[harmonic transition-state theory on rev-vdW-DF2] surface reaction NH₃* + Cl* ⟶ NH₂* + HCl* on the Mo(321) slab (remark: this method missed its lab check on barriers; the barrier may be too low, as DFT didn't follow the whole path): log10 of the forward rate constant in site⁻¹ s⁻¹ at 200 °C and unit coverages = -9.7, log10 of the forward rate constant in site⁻¹ s⁻¹ at 300 °C and unit coverages = -5.8, log10 of the forward rate constant in site⁻¹ s⁻¹ at 400 °C and unit coverages = -3.0, 300 °C reverse rate constant per site at unit coverages, log10(k/s⁻¹) = 6.2
[harmonic transition-state theory on r2SCAN+rVV10//rev-vdW-DF2] dissociation step *CHCCHCHCCHC → *CCHCHCCHC + *CH on the (101̄1) facet of Ru (remark: the same calculation in rev-vdW-DF2 missed its lab check on barriers; no saddle, as the path falls straight to the products): log10 of the rate constant of the forward reaction in s⁻¹ at 200 °C = 10.9, log10 of the rate constant of the forward reaction in s⁻¹ at 300 °C = 11.2, log10 of the rate constant of the forward reaction in s⁻¹ at 400 °C = 11.4, 300 °C reverse rate constant per site at unit coverages, log10(k/s⁻¹) = -1.5
[harmonic transition-state theory on optB88-vdW//rev-vdW-DF2] *CH₂CHC → *CHCHC + *H over Rh(211) (remark: the same calculation in rev-vdW-DF2 missed its lab check on barriers): log10 of the rate constant of the forward reaction in s⁻¹ at 200 °C = 9.9, log10 of the rate constant of the forward reaction in s⁻¹ at 300 °C = 10.4, log10 of the rate constant of the forward reaction in s⁻¹ at 400 °C = 10.8, 300 °C reverse rate constant per site at unit coverages, log10(k/s⁻¹) = 7.5